According to LDA, NiS₃Si [#12] (remark: doubtful) has a hole mass (harmonic mean over directions) of 1.717 m_e.